DFT results

crystal	symmetry	case	functional	remark	result
PbVGe2	R3m	-	PBE	not the ground state	average volume per atom 22.0 Å^3/atom
SrFBr	P4/nmm, no. 129	fixed SrFCl cell	PBEsol	-	average nearest-neighbor distance 2.664 Å; average Br-site bond length (13 nearest neighbors) 3.261 Å